First-principles data

Within PET-OMat-S (machine-learned potential), orthorhombic In2Ga2Al2P3N3 in Pmm2, no. 25 is found to have an energy of mixing from InGaAlN3 and InGaAlP3 in the Pmm2 structure of 200.7 meV/atom.